gas-phase dissociation ZnH(SiMe3)⁻ → ZnH⁻ + SiMe3 | ωB97M-V//ωB97X-D3(BJ) (remark: not checked against measurements; the ion is at best metastable) | dissociation energy at 0 K 1.94 eV
gas-phase dissociation SiCl2(OMe)⁺ → SiCl(OMe) + Cl⁺ | ωB97M-V//ωB97X-D3(BJ) (remark: not checked against measurements) | dissociation energy at 0 K 8.40 eV
gas-phase dissociation NbO(OMe)3⁺ → Nb(OMe)3⁺ + O | ωB97M-V//ωB97X-D3(BJ) (remark: not checked against measurements) | dissociation energy at 0 K 3.80 eV
the gas-phase dissociation InO(OH)⁺ → InO + OH⁺ | ωB97M-V//ωB97X-D3(BJ) (remark: not checked against measurements) | dissociation energy at 0 K 6.72 eV
anion dissociation (HSO2⁻ → SO2 + H⁻, gas phase) | ωB97M-V//ωB97X-D3(BJ) (remark: not checked against measurements) | dissociation energy at 0 K 2.52 eV
formation of the Br⁺ fragment ion from gaseous FeBr2(CO)4⁺ by neutral loss of FeBr(CO)4 | ωB97M-V//ωB97X-D3(BJ) (remark: not checked against measurements; the double hybrid and the other functionals disagree) | dissociation energy at 0 K 5.22 eV
gas-phase dissociation WOCl4(SMe2)⁺ (in loosely held pieces) → WCl4(SMe2)⁺ + O | ωB97M-V//ωB97X-D3(BJ) (remark: not checked against measurements; DFT may falsely share the charge between the ion's pieces) | dissociation energy at 0 K 4.27 eV
gas-phase dissociation ZnMe(OSiMe3)⁻ → ZnMe + OSiMe3⁻ | ωB97M-V//ωB97X-D3(BJ) (remark: not checked against measurements; the ion is at best metastable) | dissociation energy at 0 K 1.63 eV